DFT results

With DD-PBE0 on HSE06 geometries, we obtain for the S–Pt complex (S_Si–Pt_Si) in silicon (charge +1, spin 1/2, about C1 symmetry, nucleus: Si with 4 Si at 2.35 to 2.37 Å, 5.97 Å from the atom with the most spin) (remark: the isotropic part lacks core polarization) an isotropic hyperfine interaction with the ²⁹Si nucleus of -21.0 MHz and a ²⁹Si anisotropic hyperfine parameter b (with A∥ = a + 2b) of -3.10 MHz.